Calculated properties

Q: What does r2SCAN+rVV10 give for initially bare a-HfO2 with 7.5 HCl adsorbed per nm² (surface unit cell of 1.20 nm²) (remark: a rebuilt layer, which a real surface needn't reach; one patch of a glass that a learned potential made)?
A: The number of broken back bonds per cell is 9.

Q: What does LAK on r2SCAN geometries give for an O atom (bonded to 2 In and 1 Zn at 1.92 to 2.14 Å) in amorphous 3:1:1 indium-gallium-zinc oxide (undefected host, quenched structure no. 1) (remark: such values missed their lab check; a learned potential made the glass; the sign means little, as η is near 1)?
A: The ¹⁷O QCC (C_Q) is -4.30 MHz.

Task: estimate the ωB97X-D3(BJ) result for gaseous CClBr2⁻ (singlet, anion of: dibromochloromethyl radical).
Answer: stockholder (Hirshfeld) charge on C -0.24 e, stockholder (Hirshfeld) charge on Cl -0.22 e and partial charge per Br atom (Hirshfeld) -0.27 e

Task: estimate the r2SCAN-D4//ωB97X-D3(BJ) result for gaseous W(CF3)Cl5 (name: pentachloro(trifluoromethyl)tungsten) (remark: not checked against measurements).
Answer: first vertical ionization energy 9.98 eV, adiabatic IP 9.01 eV, EA_v 3.43 eV, adiabatic EA 3.96 eV and VDE of the anion 4.11 eV

Task: estimate the r2SCAN+rVV10//rev-vdW-DF2 result for the reaction Mo(CH2CHCH2)Cp(CO)2* → Mo(cyclo[CCHCHCHCH])(CH2CHCH2)(CO)2* + H* on Mo(110) precovered with 11.4 H per nm² (1.75 nm² surface supercell) (remark: the same calculation in rev-vdW-DF2 missed its lab check on clean surfaces' barriers; an adsorbed state may be short-lived).
Answer: energy barrier for the surface reaction from the adsorbed initial state 1.93 eV

Q: What does rev-vdW-DF2//r2SCAN+rVV10 give for the etch step *ReO3 + *F → ReO3F(g) (the Re is an adatom, and takes F from the terrace) on Re(0001) at a terrace loading of 3.8 F/nm² (surface unit cell of 1.05 nm²) (remark: not checked against measurements; a higher saddle may lie on the way; the products lie above the transition state; the saddle covers only part of the step)?
A: The forward activation energy is 0.45 eV and the overall activation energy with desorption included, taken as the largest climb from any state to a later one is 2.98 eV.

Q: What does LAK give for CaAg2Ge2 (I4/mmm) (r2SCAN structure)?
A: The areal ballistic conductance for transport normal to the (001) plane is 0.539 ×10¹⁵ S/m², the areal ballistic conductance for transport normal to the (100) plane is 0.421 ×10¹⁵ S/m², the areal ballistic conductance for transport normal to the (110) plane is 0.441 ×10¹⁵ S/m², the areal ballistic conductance for transport normal to the (101) plane is 0.447 ×10¹⁵ S/m² and the areal ballistic conductance for transport normal to the (111) plane is 0.445 ×10¹⁵ S/m².

Q: What does HISS give for interstitial O in amorphous In-Ga-Zn oxide (In:Ga:Zn = 2:1:1) (at a site where it rests at charge 0 as a peroxide ion, with O bonded to In at 2.19 Å, In at 2.19 Å, and O bonded to Zn at 1.94 Å, Zn at 2.04 Å) (remark: a learned potential made the glass; not checked against measurements, and a related check on crystals missed; a single hole may be bound too weakly; one site in one model)?
A: The effective correlation energy U_eff is -1.63 eV.

Task: estimate the collision-limit rate theory on CCSD(T)//ωB97X-D3(BJ) result for the homogeneous gas reaction in which ZrF4 and AlH3 swap ligands to yield ZrHF3 and AlH2F (remark: not checked against measurements; no saddle was found, and the real rate may be far lower; the pair may be trapped as a complex).
Answer: log10 k∞ at 100 °C (upper limit, k∞ in cm³ molecule⁻¹ s⁻¹) -12.4, log10 k∞ at 200 °C (upper limit, k∞ in cm³ molecule⁻¹ s⁻¹) -11.5, log10 k∞ at 300 °C (upper limit, k∞ in cm³ molecule⁻¹ s⁻¹) -10.9 and log10 k∞ at 400 °C (upper limit, k∞ in cm³ molecule⁻¹ s⁻¹) -10.4

Q: What does LDA give for ZrO2 in the antipolar orthorhombic phase, space group Pbca (No. 61) (in-plane cell vectors of the polar phase's (111) plane scaled by -3% biaxial strain, own orientation of lowest energy) (remark: not checked against measurements)?
A: The minimum pseudocubic lattice parameter is 4.947 Å, the pseudocubic lattice parameter bpc, with apc ≤ bpc ≤ cpc is 4.974 Å and the longest edge of the pseudocubic cell is 5.149 Å.

Task: estimate the HSE06 on r2SCAN geometries result for an O atom (bonded to 2 In and 1 Ga; 3.14 Å from the defect) at an O vacancy holding two H (charge 0; as two H on metals; the missing O was bonded to 1 In, 1 Ga and 1 Zn; nearest metals Ga at 1.9 Å, Zn at 2.3 Å, In at 2.5 Å, Ga at 2.8 Å and Ga at 3.1 Å) in amorphous InGaZnO4 (remark: such values missed their lab check; a learned potential made the glass; includes a lasting rearrangement of the glass).
Answer: ¹⁷O QCC (C_Q) 6.03 MHz

Q: What does LDA give for Pca21-phase Hf0.5Zr0.5O2 doped with 6.25% La and 3.12% Ge (cation-site basis) and containing 1.56% compensating O vacancies (O-site basis) (0 GPa, one Zr15Hf14La2GeO63 quasirandom supercell, spatially uniform +P to −P switching, cross-plane oxygen motion through Pbcm) (remark: the same calculation in r2SCAN+rVV10 missed its lab check; real films switch at far lower fields)?
A: The theoretical intrinsic coercivity from the steepest slope of the polarization-reversal path, forward is 12.5 MV/cm and the intrinsic switching field from the maximum slope of the energy path, backward is 18.1 MV/cm.

Q: What does ωB97M-V without VV10//ωB97X-D3(BJ) give for gaseous Ru(cod)(CO) (name: carbonyl(1,5-cyclooctadiene)ruthenium) (remark: not checked against measurements)?
A: The mean static electronic polarisability is 21.3 Å³.

Q: What does HSE06 give for silver on a lattice site (Ag_Ge) in germanium-I (remark: a charge may not be stable; a further charge may be stable; this method missed its lab check)?
A: The maximum stable charge state, q_max is 1 e and the minimum stable charge q_min is -2 e.

Q: What does ωB97M-V//ωB97X-D3(BJ) give for gaseous ReO3Br (name: bromotrioxorhenium)?
A: The Re 5d AO contribution to the excess-electron MO (optimized anion) is 48 %, the O 2p AO contribution to the excess-electron MO (optimized anion) is 37 %, the Br 4p AO contribution to the excess-electron MO (optimized anion) is 8 %, the fraction of the relaxed anion's excess-electron orbital outside the occupied free-atom shells is 4 % and the root-mean-square (RMS) radius of the orbital occupied by the extra electron in the geometry-optimized anion is 1.6 Å.

Q: What does harmonic transition-state theory on RPBE//rev-vdW-DF2 give for the reaction Al(C2H5)2(hfac)* → Al(C2H5)2* + hfac* on Al-terminated θ-CuAl2(001) (hfac: hexafluoroacetylacetonate) (remark: the barrier may be too low, as DFT didn't follow the whole path; DFT didn't follow the whole path)?
A: The log10 of the forward rate constant in s⁻¹ at 200 °C is 2.9, the log10 of the forward rate constant in s⁻¹ at 300 °C is 4.8, the log10 of the forward rate constant in s⁻¹ at 400 °C is 6.2 and the base-10 logarithm of the reactive sticking coefficient at 300 °C is -10.9.

Q: What does PBEsol on HSE06 geometries give for a germanium–vacancy defect pair (Ge_Al–V_O) in α-aluminum(III) oxide (R-3c, rhombohedral) (charge -2, spin 1/2, about C1 symmetry, nucleus: Al with 5 O at 1.78 to 2.19 Å, 2.36 Å from the atom with the most spin)?
A: The ²⁷Al nuclear quadrupole coupling constant (NQCC) is -12.3 MHz and the integrated spin magnetization in the atom's Voronoi volume is 0.053 electrons.

Q: What does r2SCAN+rVV10 give for the reaction O-H* + HfCp(OMe)3 → O-Hf(C5H5)(OMe)2* + MeOH (HfCp(OMe)3 = (cyclopentadienyl)trimethoxohafnium) at a full inhibitor layer of (dimethylamino)trimethylsilane (bound by SiMe3(NMe2) + H* → SiC3H9* + C2H7N; 2.8 per nm²), less one molecule per cell, on amorphous SiO2 with 4.1 OH/nm² (1.45 nm² surface unit cell) (remark: not checked against measurements; one patch of a glass that a learned potential made; the slab has a lower form)?
A: The transition-state energy referenced to the reactants at infinite separation is -0.65 eV, the activation barrier from the adsorbed state is 0.10 eV, the ETS(inhibited) − ETS(uninhibited), each at its best site is 0.49 eV, the ΔEr for forming the adsorbed products from the non-interacting reactants is -1.21 eV and the overall reaction energy, separated reactants to separated products is -0.56 eV.

Q: What does CCSD(T)//ωB97X-D3(BJ) give for the gas-phase dissociation Si(OH)(OMe)2 → Si(OH)(OMe) + OCH3 (remark: not checked against measurements)?
A: The bond dissociation energy (BDE) at 0 K is 2.85 eV.

Q: What does PBE0-D3(BJ) give for the gas-phase reaction InMe2(NEt2) → InHMe2 + EtN=CHMe (remark: not checked against measurements)?
A: The ΔH_298K for the reaction is 95.5 kJ mol⁻¹ and the ΔS(298 K, 1 bar) for the reaction is 181 J/(mol K).

Q: What does r2SCAN give for an In atom (bonded to 6 O at 2.06 to 2.39 Å) in amorphous 3:1:2 indium-gallium-zinc oxide (undefected host, quenched structure no. 7) (remark: such values missed their lab check, which had only other elements; a learned potential made the glass)?
A: The ¹¹⁵In nuclear quadrupole coupling constant (C_Q) is -261 MHz and the quadrupolar asymmetry is 0.35.

Task: estimate the PBE0-D3(BJ)/SMD//B3LYP-D4 with 12 explicit outer waters result for the aqueous half-reaction [Cu(C2H4N4)(H2O)5]²⁺ + e⁻ ⇌ [Cu(C2H4N4)(H2O)2]⁺ + 3 H2O (ligand, in any protonation state: 3-amino-1,2,4-triazole) (remark: the method's mean absolute error on like measurements is 0.19 V; a structure keeps a stray imaginary mode).
Answer: E° vs SHE 0.36 V

Task: estimate the RPBE result for B19 MoIr (Pmma) (remark: not checked against measurements).
Answer: total Fermi surface area, summed over both spins 43.9 Å⁻², vF (Fermi-surface average) 6.33 ×10⁵ m/s and N(EF) 0.707 states/(eV atom)

Q: What does PBE0-D3(BJ)/SMD//B3LYP-D4 give for the aqueous cleavage of the Si-O bond of Si(C3H7)(OH)2-OSiH3 (a cluster model of a low-k film or a silane's monolayer) by HF with H3O⁺ (extra explicit H2O: 3, etchant: 1 mol/L, preassociated, mechanism: associative) (remark: this method missed its lab check)?
A: The effective activation Gibbs energy at 25 °C (maximum rise above the lowest preceding minimum, reactants included) is 71.5 kJ mol⁻¹ and the log10 of the pseudo-first-order Eyring rate constant per bond in s⁻¹ at 25 °C and 1 mol/L preassociated etchant is 0.3.